DFT results

r²SCAN predicts that Ba3WO6 [R-3] has a total magnetic moment per atom of 0.00 μB/atom. PBE gives ordered Na0.25Li0.75Cl [P-43m] a total magnetic moment per atom of 0.00 μB/atom.